DFT results

At the HSE06 on r2SCAN geometries level, a Zn atom (bonded to 4 O; 3.92 Å from the defect) at an O vacancy (charge +2; the missing O was bonded to 1 In and 2 Ga; nearest metals Ga at 2.1 Å, In at 2.2 Å, Ga at 2.4 Å, Zn at 3.0 Å and Ga at 3.0 Å) in amorphous InGaZnO4 (cooled at 270 K/ps) (remark: such values missed their lab check; a learned potential made the glass; includes a lasting rearrangement of the glass; the sign means little, as η is near 1) shows a quadrupole coupling C_Q of ⁶⁷Zn of -23.3 MHz.